Computed values

| Crystal | Method | Remark | Result |
|---|---|---|---|
| tetragonal TeO<sub>2</sub>(110)/cubic GaP(111)B interface | r²SCAN+rVV10 | - | work per unit area to separate the interface into two free surfaces 1.21 J/m2; smallest cross-interface atomic separation 1.83 Å; interface dipole -0.74 eV |
| Hf(0001)–YOF(0001) interface | r²SCAN+rVV10 | this method failed a lab check: a work of adhesion's change between two substrates | reversible work per unit area to separate the interface into two free surfaces 0.80 J/m2; adhesion energy W<sub>ad</sub> (capped at twice the metal's surface energy) 0.80 J/m2; equilibrium contact angle 129 deg |
| monoclinic As<sub>2</sub>Te<sub>3</sub>(001)/tetragonal ZrGeO<sub>4</sub>(103) interface | r²SCAN+rVV10 | - | work per unit area to separate the interface into two free surfaces 0.56 J/m2; smallest cross-interface atomic separation 1.82 Å; interface dipole 0.34 eV |
| cubic TmMg(110)/orthorhombic AgCuS(110) interface | r²SCAN+rVV10 | this method failed a lab check: work of separation | work per unit area to separate the interface into two free surfaces 2.38 J/m2 |
| P6/mmm TaB2(10-11) on Fm-3m Al(100) | r²SCAN+rVV10 | - | work per unit area to separate the interface into two free surfaces 2.31 J/m2; smallest cross-interface atomic separation 2.17 Å; Φ(TaB<sub>2</sub>) − Φ(Al) 0.16 eV |
| tetragonal TaMoN(001)/tetragonal SrAu<sub>2</sub>O<sub>4</sub>(101) interface | r²SCAN+rVV10 | this method failed a lab check: work of separation | work per unit area to separate the interface into two free surfaces 2.77 J/m2 |
| tetragonal In(110)/orthorhombic CaH<sub>2</sub>(100) interface | r²SCAN+rVV10 | this method failed a lab check: work of separation | work per unit area to separate the interface into two free surfaces 0.51 J/m2 |
| trigonal Sb<sub>2</sub>Te(0001)/orthorhombic GeS(100) interface | r²SCAN+rVV10 | this method failed a lab check: work of separation | work per unit area to separate the interface into two free surfaces 0.34 J/m2 |